Computed values

crystal & space group & system & measured & functional & remark & average electron effective mass [m_e] \\
\hline
high-pressure clinoenstatite (magnesium metasilicate) & - & (100) in-plane biaxial strain of +2%, no out-of-plane cell relaxation & - & DFT (PBEsol) & - & 0.40 \\
Sc₃LaS₆ & Imm2 & - & - & SCAN & - & 0.71 \\
wurtzite CdTe & P63mc & +2.4% shear strain between [11-20] and [1-100] & unstrained CdTe (phase not stated): electron mass = 0.096 m_e (conduction band minimum at k=0) & mTASK & - & 0.13 \\
Ca2Bi2O7 & C2/m & - & - & DFT (PBEsol) & - & 0.38 \\
indium monosulfide (InS) & Pnnm & ε_[001] = +1%, uniaxial & unstrained InS (orthorhombic, Pnnm): electron mass = 0.4 m_e & hybrid DFT (HSE06) & - & 0.48 \\
ReCs₃O₄ & I4̄2m & - & - & DFT (r2SCAN) & doubtful & 1.93 \\
CdB2O4 & I4/m & -3.6% uniaxial strain along [001], other dimensions held & - & DFT-LDA & - & 0.59 \\
BiSeI & P21/m & - & - & LDA (VWN) & - & 0.22 \\